{"formula": "CaYPt4Sn2", "sg": "P-6m2", "case": "silver incorporated on the platinum sublattice (Ag(Pt)) (next to 3 Ca, 4 Pt, 3 Sn and 1 Y), 1 in 16", "xc": "PBEsol", "energy of substitution [eV]": 0.8}